Relaxed structures from a DFT study of these cases:
- a C dangling bond (backed by three Si) with added SH near the interface of SiO2 on the polar faces of 4H-SiC
- a C dangling bond (backed by three Si) near the interface of SiO2 on the polar faces of 4H-SiC

They can include metastable forms and reference structures, such as a clean host or a free molecule. Learned potentials proposed many of the starting structures, and made any amorphous part.

A periodic cell (C91H8O63SSi120, charge +2), relaxed in r2SCAN:
283
Lattice="11.0972 0 0 -0.4268 11.089 0 -0.8096 0.6209 25.9901" pbc="T T T"
C 4.062 4.673 0.492
C 3.157 7.662 0.565
C 7.955 1.098 0.739
C 4.937 1.666 0.65
C 0.985 5.337 0.739
C 6.167 6.906 0.692
C 8.269 9.097 0.696
C 2.301 10.601 0.743
C 10.843 0.18 0.765
C 1.886 2.424 0.761
C 10.007 3.115 0.798
C 7.041 3.946 0.774
C 9.201 6.137 0.772
C 5.291 9.861 0.786
C 0.146 8.346 0.871
Si 3.631 2.936 1.228
Si 2.772 5.89 1.164
Si 5.737 5.176 1.287
Si 7.848 7.381 1.339
Si 4.874 8.125 1.312
Si 7.014 10.382 1.28
Si 1.458 0.709 1.386
Si 6.589 2.225 1.353
Si 0.609 3.61 1.399
Si 8.738 4.358 1.403
Si 1.94 8.866 1.364
Si 9.941 9.589 1.403
Si 4.027 11.086 1.365
Si 9.62 1.425 1.506
Si -0.216 6.572 1.499
C 2.755 5.881 3.122
C 6.595 2.193 3.237
C 3.622 2.934 3.161
C 5.729 5.15 3.19
C 7.882 7.359 3.222
C 4.875 8.106 3.204
C 1.911 8.838 3.238
C 7.031 10.354 3.195
C 4.03 11.072 3.243
C 1.469 0.705 3.263
C 9.6 1.432 3.337
C 0.621 3.645 3.271
C 8.738 4.405 3.266
C -0.22 6.602 3.318
C 9.997 9.566 3.269
Si 5.308 3.426 3.846
Si 2.346 4.16 3.826
Si 4.452 6.377 3.825
Si 6.588 8.609 3.832
Si 6.165 0.469 3.866
Si 3.185 1.216 3.863
Si 0.21 1.929 3.931
Si 8.293 2.671 3.899
Si 10.445 4.866 3.916
Si 7.433 5.636 3.858
Si 1.511 7.103 3.866
Si 9.576 7.846 3.899
Si 3.616 9.344 3.873
Si 0.621 10.067 3.888
Si 8.718 10.796 3.912
C 5.314 3.411 5.746
C 2.345 4.154 5.738
C 7.443 5.627 5.748
C 4.456 6.372 5.729
C 6.591 8.594 5.733
C 6.17 0.448 5.757
C 3.185 1.202 5.764
C 0.202 1.925 5.802
C 8.297 2.663 5.775
C 10.443 4.876 5.784
C 1.497 7.101 5.754
C 9.586 7.838 5.775
C 3.611 9.332 5.764
C 0.624 10.057 5.778
C 8.724 10.786 5.786
Si 1.485 0.696 6.414
Si 9.58 1.426 6.398
Si 6.586 2.166 6.387
Si 3.616 2.92 6.395
Si 0.645 3.654 6.394
Si 8.726 4.389 6.386
Si 5.731 5.138 6.369
Si 2.768 5.87 6.392
Si -0.213 6.607 6.383
Si 7.865 7.356 6.371
Si 4.888 8.093 6.378
Si 1.912 8.825 6.399
Si 10.013 9.561 6.409
Si 7.015 10.306 6.403
Si 4.039 11.054 6.399
C 7.863 7.356 8.245
C 1.48 0.694 8.3
C 9.577 1.415 8.268
C 6.582 2.149 8.268
C 3.615 2.909 8.293
C 0.645 3.651 8.27
C 8.73 4.381 8.26
C 5.727 5.135 8.251
C 2.761 5.865 8.287
C -0.211 6.606 8.256
C 4.888 8.087 8.271
C 1.909 8.82 8.287
C 10.013 9.56 8.29
C 7.015 10.302 8.293
C 4.036 11.044 8.294
Si 9.165 6.135 8.841
Si 7.876 0.938 8.931
Si 1.914 2.421 8.94
Si 10.04 3.128 8.869
Si 6.993 3.878 8.853
Si 4.037 4.629 8.933
Si 1.057 5.368 8.926
Si 6.167 6.851 8.902
Si 3.193 7.586 8.93
Si 0.201 8.322 8.916
Si 8.299 9.067 8.916
Si 5.311 9.804 8.935
Si 2.335 10.543 8.929
Si -0.661 11.287 8.924
Si 4.885 1.672 8.954
C 10.052 3.109 10.73
C 6.982 3.863 10.703
C 9.162 6.135 10.688
C 7.878 0.937 10.839
C 1.908 2.426 10.841
C 4.038 4.626 10.837
C 1.053 5.359 10.832
C 6.166 6.845 10.796
C 3.194 7.583 10.832
C 0.193 8.312 10.802
C 8.296 9.059 10.806
C 5.31 9.799 10.836
C 2.327 10.539 10.812
C -0.669 11.291 10.812
C 4.88 1.666 10.88
Si 8.725 4.375 11.126
Si 1.47 0.693 11.43
Si 5.768 5.11 11.414
Si -0.26 6.578 11.42
Si 7.879 7.316 11.41
Si 1.894 8.816 11.44
Si 10.009 9.56 11.419
Si 9.582 1.441 11.483
Si 6.603 2.179 11.476
Si 3.6 2.918 11.523
Si 0.601 3.64 11.481
Si 2.762 5.862 11.479
Si 4.9 8.076 11.486
Si 7.02 10.294 11.461
Si 4.019 11.013 11.498
C 8.745 4.338 12.849
C 1.479 0.684 13.28
C 5.82 5.084 13.289
C -0.283 6.539 13.316
C 7.905 7.273 13.299
C 1.88 8.802 13.308
C 10.018 9.564 13.284
C 7.026 10.279 13.342
C 6.621 2.178 13.406
C 0.566 3.632 13.423
C 2.785 5.866 13.38
C 4.922 8.058 13.421
C 4.019 10.983 13.411
C 9.584 1.454 13.457
C 3.585 2.927 13.477
Si 7.636 5.445 13.83
Si 8.353 2.886 13.918
Si 10.195 4.802 13.883
Si 1.419 7.082 13.925
Si 9.597 7.821 13.874
Si 0.618 10.052 13.907
Si 6.168 0.422 13.982
Si 3.164 1.154 13.985
Si 0.227 1.881 14.02
Si 5.347 3.417 13.992
Si 4.554 6.304 13.955
Si 6.662 8.53 13.989
Si 8.728 10.777 13.97
Si 2.244 4.201 14.067
Si 3.556 9.218 14.059
C 8.716 4.418 15.177
H 1.253 7.158 15.37
O 9.541 7.942 15.5
O 0.67 10.216 15.546
O 2.96 1.027 15.611
O 5.514 3.623 15.617
O 4.794 6.159 15.578
O 6.988 8.549 15.615
O 8.73 10.503 15.597
O 5.631 11.46 15.589
O 0.439 1.667 15.672
O 1.976 4.472 15.674
O 3.33 8.918 15.666
Si 1.534 0.545 16.243
Si 8.483 8.989 16.17
H 8.695 4.46 16.263
Si 5.178 4.906 16.553
H 10.414 1.737 17.104
Si 2.381 5.108 17.122
O 2.421 6.723 17.108
Si 3.079 8.21 17.128
Si 6.235 0.668 17.154
O 7.457 1.71 17.301
O 3.865 4.549 17.419
O 4.894 1.364 17.74
O 6.262 5.261 17.688
O 8.743 8.892 17.734
O 4.542 8.12 17.794
O 1.216 11.483 17.836
O 10.021 1.46 17.943
O 6.102 10.327 17.867
O 2.092 9.082 18.062
O 1.483 4.528 18.335
Si 8.606 2.065 18.38
O 8.697 3.686 18.526
O 8.923 6.386 18.703
Si 5.578 9.003 18.653
Si 1.46 10.292 18.932
Si 8.381 7.896 18.957
Si 4.539 2.142 19.119
O 6.772 8.004 19.089
O 2.962 2.479 19.169
Si 5.858 4.981 19.279
O 5.449 3.425 19.39
Si 8.676 4.984 19.496
Si 1.867 3.568 19.602
O 0.03 9.971 19.602
O 8.166 1.323 19.755
H 4.814 5.875 19.767
O 4.827 9.511 19.977
O 0.496 2.888 20.139
O 7.207 5.143 20.162
O 2.464 10.62 20.18
O 4.938 1.115 20.295
O 9.079 8.46 20.291
O 9.77 4.754 20.659
Si 4.02 10.715 20.661
Si -0.989 9.594 20.79
O 2.493 4.412 20.865
Si 8.659 1.039 21.259
Si -0.532 3.475 21.26
O 9.236 10.846 21.338
O 1.101 6.473 21.567
O 9.524 2.337 21.72
O -0.114 8.918 21.998
Si 1.681 5.047 22.111
O 7.325 0.833 22.184
O 4.463 10.621 22.221
O 0.412 4.066 22.463
Si 0.398 7.508 22.577
Si 5.564 11.505 23.022
O -0.947 6.738 23.158
O 2.521 5.303 23.471
O 1.579 7.762 23.675
O 5.187 1.589 23.759
O 8.798 4.559 24.116
O 9.776 2.201 24.337
O 4.306 3.758 24.319
O 5.002 6.126 24.261
O 6.758 8.304 24.307
O 4.082 8.456 24.309
O 2.267 10.166 24.268
O 8.588 10.621 24.305
O 6.05 10.685 24.328
O -0.042 11.406 24.316
O 2.629 1.668 24.384
Si 9.675 5.905 24.444
Si 3.688 5.193 24.585
H 9.633 9.335 24.561
Si 4.113 2.242 24.743
Si 2.515 8.624 24.661
Si 5.358 7.605 24.812
Si 7.257 9.787 24.841
Si 10.028 0.712 24.889
Si 1.471 11.404 24.882
Si 8.758 3.227 25.061
S -0.473 8.647 25.172
O 7.438 2.197 25.33
O -0.045 5.665 25.311
O 8.611 6.801 25.35
H 0.987 3.061 25.657
H 6.257 4.547 25.669
H 4.454 10.502 25.685

A periodic cell (C91H8O63SSi120, charge +1, net moment 1 μB), relaxed in r2SCAN:
283
Lattice="11.0972 0 0 -0.4268 11.089 0 -0.8096 0.6209 25.9901" pbc="T T T"
C 4.061 4.665 0.493
C 3.151 7.656 0.564
C 7.95 1.085 0.745
C 4.936 1.662 0.653
C 0.977 5.328 0.74
C 6.162 6.901 0.694
C 8.272 9.086 0.701
C 2.3 10.596 0.743
C 10.843 0.174 0.768
C 1.882 2.419 0.762
C 10 3.106 0.793
C 7.035 3.936 0.778
C 9.193 6.117 0.784
C 5.29 9.854 0.782
C 0.13 8.332 0.883
Si 3.628 2.929 1.234
Si 2.767 5.88 1.168
Si 5.735 5.169 1.293
Si 7.848 7.374 1.344
Si 4.872 8.12 1.318
Si 7.015 10.369 1.281
Si 1.454 0.704 1.391
Si 6.588 2.216 1.362
Si 0.602 3.602 1.402
Si 8.732 4.349 1.409
Si 1.933 8.862 1.36
Si 9.938 9.591 1.42
Si 4.027 11.079 1.367
Si 9.619 1.416 1.507
Si -0.229 6.569 1.506
C 2.749 5.875 3.119
C 6.59 2.186 3.242
C 3.618 2.929 3.162
C 5.725 5.144 3.192
C 7.878 7.351 3.224
C 4.87 8.1 3.204
C 1.903 8.832 3.233
C 7.027 10.347 3.195
C 4.027 11.066 3.242
C 1.465 0.699 3.264
C 9.595 1.425 3.337
C 0.614 3.637 3.271
C 8.732 4.395 3.269
C -0.226 6.593 3.322
C 9.992 9.562 3.278
Si 2.341 4.152 3.829
Si 4.448 6.371 3.828
Si 6.585 8.602 3.837
Si 6.163 0.462 3.871
Si 3.182 1.21 3.867
Si 0.206 1.922 3.935
Si 8.29 2.664 3.904
Si 5.305 3.419 3.851
Si 10.44 4.859 3.921
Si 7.431 5.629 3.863
Si 1.504 7.097 3.869
Si 9.571 7.839 3.906
Si 3.611 9.338 3.875
Si 0.617 10.062 3.894
Si 8.713 10.791 3.918
C 5.309 3.407 5.747
C 2.34 4.15 5.736
C 7.438 5.622 5.749
C 4.45 6.368 5.728
C 6.586 8.589 5.734
C 6.165 0.443 5.757
C 3.18 1.198 5.764
C 0.197 1.92 5.802
C 8.292 2.658 5.777
C 10.438 4.871 5.785
C 1.492 7.097 5.754
C 9.58 7.833 5.777
C 3.604 9.327 5.762
C 0.62 10.053 5.78
C 8.718 10.782 5.788
Si 1.48 0.693 6.418
Si 9.574 1.421 6.403
Si 6.58 2.162 6.39
Si 3.61 2.917 6.398
Si 0.638 3.65 6.398
Si 8.721 4.385 6.39
Si 5.726 5.135 6.372
Si 2.761 5.866 6.395
Si -0.22 6.602 6.388
Si 7.859 7.352 6.376
Si 4.882 8.089 6.381
Si 1.906 8.822 6.404
Si 10.007 9.557 6.413
Si 7.009 10.302 6.407
Si 4.033 11.051 6.402
C 7.859 7.352 8.246
C 1.476 0.69 8.3
C 9.573 1.412 8.268
C 6.578 2.147 8.268
C 3.611 2.905 8.292
C 0.642 3.647 8.27
C 8.726 4.378 8.259
C 5.724 5.131 8.251
C 2.757 5.861 8.286
C -0.215 6.602 8.256
C 4.884 8.083 8.271
C 1.904 8.816 8.287
C 10.009 9.556 8.29
C 7.011 10.299 8.293
C 4.031 11.04 8.293
Si 9.159 6.133 8.843
Si 7.87 0.936 8.931
Si 1.908 2.42 8.94
Si 10.036 3.126 8.868
Si 6.988 3.877 8.854
Si 4.031 4.627 8.932
Si 1.051 5.365 8.926
Si 6.161 6.849 8.903
Si 3.186 7.584 8.93
Si 0.195 8.32 8.917
Si 8.293 9.065 8.917
Si 5.306 9.802 8.935
Si 2.329 10.541 8.929
Si -0.667 11.286 8.924
Si 4.88 1.67 8.953
C 10.047 3.108 10.725
C 6.981 3.861 10.702
C 9.159 6.131 10.688
C 7.875 0.935 10.837
C 1.905 2.423 10.841
C 4.035 4.623 10.835
C 1.049 5.356 10.831
C 6.163 6.842 10.796
C 3.19 7.58 10.831
C 0.19 8.309 10.803
C 8.294 9.057 10.807
C 5.307 9.796 10.835
C 2.323 10.537 10.812
C -0.672 11.288 10.812
C 4.877 1.663 10.877
Si 8.729 4.367 11.124
Si 1.469 0.688 11.425
Si 5.768 5.105 11.409
Si -0.26 6.573 11.415
Si 7.879 7.311 11.406
Si 1.894 8.811 11.434
Si 10.01 9.555 11.415
Si 9.583 1.437 11.473
Si 6.603 2.175 11.47
Si 3.598 2.913 11.515
Si 0.6 3.634 11.473
Si 2.762 5.856 11.472
Si 4.899 8.071 11.48
Si 7.019 10.289 11.455
Si 4.018 11.009 11.492
C 8.735 4.344 12.847
C 1.474 0.684 13.278
C 5.812 5.086 13.289
C -0.287 6.54 13.314
C 7.898 7.276 13.299
C 1.876 8.802 13.306
C 10.013 9.564 13.282
C 7.021 10.281 13.34
C 6.616 2.179 13.402
C 0.561 3.632 13.421
C 2.78 5.865 13.377
C 4.916 8.058 13.419
C 4.016 10.984 13.409
C 9.58 1.456 13.452
C 3.58 2.927 13.472
Si 7.633 5.445 13.821
Si 8.352 2.885 13.906
Si 10.192 4.799 13.873
Si 4.551 6.303 13.945
Si 1.418 7.08 13.915
Si 9.594 7.82 13.866
Si 0.616 10.05 13.899
Si 6.167 0.423 13.972
Si 3.162 1.152 13.974
Si 0.223 1.88 14.008
Si 5.344 3.415 13.98
Si 6.659 8.529 13.98
Si 3.554 9.218 14.047
Si 8.726 10.779 13.957
Si 2.243 4.198 14.055
C 8.716 4.414 15.172
H 1.256 7.156 15.361
O 9.537 7.943 15.497
O 0.67 10.214 15.544
O 6.059 0.38 15.585
O 2.96 1.031 15.605
O 5.505 3.619 15.613
O 4.785 6.16 15.575
O 6.982 8.556 15.613
O 8.727 10.509 15.59
O 0.431 1.665 15.668
O 1.983 4.468 15.672
O 3.328 8.926 15.662
Si 1.533 0.547 16.229
Si 8.479 8.995 16.154
H 8.697 4.454 16.259
Si 5.176 4.906 16.541
Si 6.23 0.682 17.145
H 10.406 1.72 17.089
Si 2.385 5.111 17.112
O 2.42 6.726 17.11
Si 3.075 8.216 17.115
O 7.452 1.723 17.306
O 3.868 4.555 17.425
O 4.891 1.385 17.736
O 6.263 5.259 17.68
O 8.737 8.906 17.723
O 4.535 8.13 17.793
O 1.223 11.492 17.827
O 10.022 1.474 17.943
O 6.089 10.345 17.873
O 2.089 9.084 18.061
O 1.489 4.539 18.336
Si 8.607 2.078 18.377
O 8.702 3.698 18.534
Si 5.571 9.014 18.646
O 8.924 6.403 18.705
Si 8.375 7.913 18.943
Si 1.462 10.301 18.921
Si 4.54 2.153 19.118
O 6.766 8.013 19.078
O 2.963 2.492 19.187
Si 5.857 4.991 19.268
O 5.448 3.436 19.403
Si 8.675 5.001 19.495
Si 1.87 3.588 19.606
O 0.029 9.988 19.591
O 8.168 1.342 19.758
H 4.815 5.887 19.757
O 4.828 9.513 19.981
O 0.499 2.911 20.148
O 7.204 5.158 20.156
O 2.466 10.625 20.175
O 4.941 1.119 20.288
O 9.064 8.487 20.279
O 9.769 4.777 20.663
Si 4.022 10.722 20.659
Si -0.996 9.614 20.774
O 2.49 4.438 20.871
Si 8.661 1.059 21.261
Si -0.533 3.498 21.264
O 9.243 10.871 21.33
O 1.104 6.5 21.586
O 9.523 2.361 21.721
O -0.124 8.924 21.973
Si 1.684 5.069 22.122
O 7.33 0.844 22.187
O 4.466 10.632 22.22
O 0.411 4.093 22.469
Si 0.363 7.523 22.576
Si 5.579 11.493 23.033
O 10.132 6.742 23.176
O 2.53 5.344 23.476
O 1.492 7.797 23.732
O 5.206 1.57 23.787
O 8.78 4.524 24.094
O 9.766 2.179 24.337
O 4.288 3.747 24.298
O 5.022 6.104 24.272
O 6.766 8.278 24.313
O 4.068 8.411 24.285
O 2.277 10.164 24.279
O 6.078 10.647 24.312
O 8.618 10.596 24.321
O -0.025 11.428 24.31
O 2.643 1.661 24.38
Si 9.647 5.863 24.435
Si 3.695 5.188 24.592
Si 2.519 8.624 24.673
Si 4.121 2.236 24.752
Si 5.364 7.591 24.816
Si 7.3 9.761 24.837
Si 10.034 0.688 24.888
Si 1.477 11.407 24.885
Si 8.749 3.2 25.062
S -0.684 8.746 25.15
H 0.106 7.665 25.177
O 7.424 2.187 25.332
O -0.06 5.645 25.297
O 8.604 6.765 25.354
H 0.983 3.052 25.658
H 6.253 4.536 25.673
H 4.459 10.495 25.68

A periodic cell (C91H8O63SSi120), relaxed in r2SCAN:
283
Lattice="11.0972 0 0 -0.4268 11.089 0 -0.8096 0.6209 25.9901" pbc="T T T"
C 4.059 4.675 0.491
C 3.152 7.67 0.571
C 7.951 1.092 0.743
C 4.941 1.669 0.658
C 0.96 5.348 0.738
C 6.166 6.908 0.697
C 8.285 9.09 0.705
C 2.31 10.611 0.739
C 10.849 0.176 0.769
C 1.879 2.433 0.762
C 9.99 3.118 0.786
C 7.031 3.94 0.79
C 9.176 6.101 0.802
C 5.296 9.86 0.786
C 0.168 8.355 0.938
Si 3.626 2.938 1.228
Si 2.753 5.896 1.154
Si 5.736 5.177 1.29
Si 7.86 7.371 1.339
Si 4.869 8.125 1.313
Si 7.026 10.372 1.274
Si 1.458 0.711 1.383
Si 6.592 2.223 1.364
Si 0.592 3.623 1.389
Si 8.726 4.369 1.423
Si 1.912 8.878 1.36
Si 9.963 9.582 1.423
Si 4.028 11.084 1.363
Si 9.624 1.424 1.495
Si -0.252 6.619 1.47
C 2.746 5.882 3.117
C 6.59 2.189 3.248
C 3.617 2.935 3.162
C 5.723 5.15 3.195
C 7.878 7.356 3.229
C 4.872 8.107 3.207
C 1.916 8.844 3.248
C 7.03 10.351 3.196
C 4.029 11.071 3.245
C 1.467 0.705 3.264
C 9.595 1.429 3.334
C 0.61 3.643 3.268
C 8.727 4.389 3.288
C -0.235 6.595 3.313
C 9.994 9.57 3.29
Si 5.304 3.425 3.847
Si 2.336 4.16 3.819
Si 4.444 6.378 3.822
Si 6.588 8.605 3.832
Si 6.164 0.465 3.866
Si 3.183 1.214 3.861
Si 0.206 1.929 3.926
Si 8.291 2.667 3.905
Si 10.437 4.87 3.913
Si 7.432 5.632 3.861
Si 1.494 7.106 3.854
Si 9.575 7.842 3.901
Si 3.611 9.341 3.876
Si 0.622 10.065 3.891
Si 8.717 10.795 3.914
C 5.309 3.41 5.749
C 2.339 4.154 5.735
C 4.449 6.372 5.729
C 6.587 8.593 5.736
C 6.165 0.446 5.759
C 3.181 1.202 5.765
C 0.197 1.924 5.801
C 8.292 2.659 5.783
C 10.438 4.874 5.786
C 7.437 5.626 5.753
C 1.49 7.101 5.751
C 9.581 7.837 5.781
C 3.609 9.332 5.769
C 0.621 10.058 5.784
C 8.718 10.787 5.791
Si 1.479 0.697 6.412
Si 9.575 1.424 6.4
Si 6.581 2.165 6.387
Si 3.609 2.921 6.392
Si 0.637 3.654 6.391
Si 8.722 4.388 6.385
Si 5.725 5.14 6.367
Si 2.759 5.871 6.386
Si -0.22 6.605 6.381
Si 7.86 7.356 6.372
Si 4.883 8.093 6.377
Si 1.907 8.825 6.397
Si 10.008 9.561 6.408
Si 7.01 10.305 6.403
Si 4.034 11.054 6.399
C 7.859 7.355 8.247
C 1.476 0.693 8.301
C 9.574 1.414 8.27
C 6.578 2.149 8.27
C 3.61 2.909 8.292
C 0.642 3.65 8.269
C 8.727 4.38 8.261
C 5.723 5.134 8.252
C 2.757 5.864 8.286
C -0.215 6.604 8.257
C 4.885 8.085 8.273
C 1.905 8.818 8.287
C 10.009 9.559 8.291
C 7.011 10.301 8.295
C 4.032 11.043 8.295
Si 9.159 6.135 8.839
Si 7.871 0.939 8.927
Si 4.88 1.673 8.949
Si 1.908 2.422 8.935
Si 10.036 3.128 8.864
Si 6.989 3.879 8.851
Si 4.031 4.63 8.927
Si 1.051 5.368 8.921
Si 6.161 6.852 8.899
Si 3.186 7.586 8.925
Si 0.196 8.322 8.912
Si 8.294 9.067 8.913
Si 5.306 9.804 8.931
Si 2.329 10.544 8.925
Si -0.667 11.288 8.921
C 10.048 3.109 10.725
C 6.981 3.862 10.702
C 9.159 6.133 10.688
C 7.875 0.936 10.838
C 1.905 2.424 10.841
C 4.035 4.624 10.835
C 1.05 5.357 10.83
C 6.164 6.843 10.796
C 3.19 7.582 10.831
C 0.191 8.31 10.802
C 8.294 9.059 10.807
C 5.307 9.797 10.836
C 2.324 10.538 10.812
C -0.671 11.289 10.812
C 4.877 1.665 10.878
Si 8.729 4.368 11.121
Si 1.47 0.689 11.422
Si 5.768 5.106 11.406
Si -0.259 6.574 11.411
Si 7.879 7.312 11.402
Si 1.895 8.812 11.431
Si 10.01 9.556 11.412
Si 9.584 1.438 11.47
Si 6.603 2.176 11.466
Si 3.598 2.915 11.512
Si 0.601 3.635 11.469
Si 2.762 5.858 11.469
Si 4.899 8.072 11.476
Si 7.02 10.29 11.453
Si 4.018 11.01 11.489
C 8.735 4.345 12.845
C 1.474 0.685 13.278
C 5.812 5.086 13.287
C -0.287 6.54 13.312
C 7.899 7.277 13.297
C 1.876 8.803 13.305
C 10.014 9.565 13.282
C 7.022 10.281 13.339
C 6.616 2.179 13.402
C 0.561 3.632 13.421
C 2.78 5.866 13.376
C 4.917 8.059 13.418
C 4.016 10.985 13.408
C 9.58 1.456 13.454
C 3.58 2.927 13.473
Si 7.633 5.445 13.819
Si 8.352 2.885 13.905
Si 10.193 4.8 13.87
Si 4.551 6.303 13.942
Si 1.417 7.08 13.912
Si 9.595 7.82 13.862
Si 0.616 10.051 13.897
Si 6.167 0.423 13.97
Si 3.162 1.153 13.974
Si 0.224 1.88 14.008
Si 5.344 3.416 13.978
Si 6.659 8.529 13.977
Si 3.555 9.219 14.046
Si 8.726 10.778 13.957
Si 2.243 4.199 14.053
C 8.716 4.415 15.171
H 1.253 7.157 15.359
O 9.538 7.941 15.493
O 0.67 10.213 15.543
O 6.059 0.378 15.584
O 2.96 1.029 15.606
O 5.506 3.62 15.611
O 4.786 6.161 15.573
O 6.982 8.551 15.61
O 8.727 10.504 15.591
O 0.434 1.664 15.668
O 1.984 4.469 15.669
O 3.331 8.925 15.662
Si 1.534 0.544 16.232
Si 8.479 8.989 16.153
H 8.697 4.455 16.257
Si 5.177 4.907 16.539
Si 6.23 0.675 17.145
H 10.399 1.719 17.08
Si 2.385 5.11 17.111
O 2.422 6.726 17.107
Si 3.079 8.215 17.116
O 7.449 1.717 17.308
O 3.869 4.556 17.42
O 4.888 1.369 17.736
O 6.264 5.26 17.676
O 8.737 8.891 17.721
O 4.54 8.124 17.792
O 1.223 11.484 17.828
O 10.018 1.463 17.931
O 6.095 10.335 17.865
O 2.095 9.083 18.061
O 1.487 4.537 18.329
Si 8.606 2.066 18.381
O 8.7 3.686 18.532
Si 5.575 9.009 18.648
O 8.922 6.388 18.702
Si 8.379 7.9 18.944
Si 1.465 10.295 18.928
Si 4.537 2.146 19.116
O 6.768 8.006 19.077
O 2.962 2.493 19.174
Si 5.86 4.983 19.265
O 5.451 3.427 19.385
Si 8.678 4.987 19.5
Si 1.867 3.587 19.604
O 0.033 9.975 19.594
O 8.171 1.322 19.755
H 4.816 5.877 19.755
O 4.829 9.515 19.975
O 0.495 2.903 20.133
O 7.205 5.147 20.154
O 2.472 10.623 20.176
O 4.937 1.119 20.29
O 9.072 8.47 20.274
O 9.771 4.758 20.662
Si 4.028 10.72 20.67
Si -0.986 9.591 20.786
O 2.489 4.437 20.862
Si 8.665 1.038 21.263
Si -0.528 3.48 21.269
O 9.244 10.849 21.321
O 1.081 6.475 21.594
O 9.53 2.337 21.709
O -0.114 8.9 21.972
Si 1.681 5.056 22.126
O 7.33 0.831 22.177
O 4.481 10.626 22.222
O 0.426 4.056 22.463
Si 0.354 7.5 22.607
Si 5.591 11.487 23.05
O 10.114 6.723 23.175
O 2.537 5.309 23.472
O 1.533 7.767 23.706
O 5.215 1.572 23.78
O 8.817 4.479 24.019
O 9.748 2.172 24.338
O 4.316 3.754 24.309
O 5.013 6.121 24.264
O 6.766 8.289 24.307
O 4.064 8.429 24.306
O 2.279 10.171 24.259
O 8.622 10.618 24.306
O 6.097 10.651 24.325
O -0.007 11.508 24.282
O 2.666 1.664 24.378
Si 9.59 5.865 24.445
Si 3.702 5.19 24.595
Si 2.501 8.631 24.677
Si 4.137 2.24 24.757
Si 5.364 7.605 24.82
Si 7.33 9.757 24.841
Si 10.049 0.69 24.886
Si 1.48 11.411 24.877
Si 8.742 3.21 25.047
S -0.638 8.791 25.143
H 0.079 7.672 25.196
O 7.407 2.204 25.331
O -0.101 5.657 25.298
O 8.439 6.582 25.345
H 0.982 3.06 25.657
H 6.263 4.544 25.686
H 4.46 10.496 25.684
